Computed values

crystal & system & method & remark & ¹¹⁵In hyperfine tensor average (Axx + Ayy + Azz)/3 [MHz] & weakest principal hyperfine coupling to the indium-115 nucleus [MHz] & intermediate-magnitude principal value of the ¹¹⁵In hyperfine tensor [MHz] & ¹¹⁵In hyperfine interaction along the principal axis of strongest coupling [MHz] \\
\hline
a-InGaZnO₄ & In atom (neighbours O at 2.03, 2.13, 2.18 and 2.20 Å; nearest metal Zn at 3.03 Å; 1.82 Å from the defect) with the most spin in its sphere at an O vacancy (charge +1; the missing O was bonded to 2 In, 1 Ga and 1 Zn; nearest metals In at 1.8 Å, In at 2.1 Å, Ga at 2.1 Å, Zn at 2.7 Å and In at 3.1 Å) & HSE06 on r²SCAN geometries & not checked against measurements; a learned potential made the glass; this method's Ga and In couplings were 30 to 70% too small in two measured radicals; the isotropic part lacks core polarization & 2613 & 2534 & 2540 & 2765 \\